Calculated properties

Compound; Space group; Method; Bulk modulus B0 [GPa]; lab value
As4S3; P213; r²SCAN+rVV10; 11; As4S3 (dimorphite, Pnma): bulk modulus = 17 GPa (static compression)